When the (110) surface of MgIn2O4 [Imma] is calculated with r2SCAN+rVV10, the E_vac − E_CBM (semilocal DFT) is 4.23 eV and the ionization potential (semilocal DFT) is 6.24 eV.
When monoclinic Pb15ZnO16 [Cm, #8] is calculated with HSE06+D3, the atomic volume is 18.4 Å3/atom.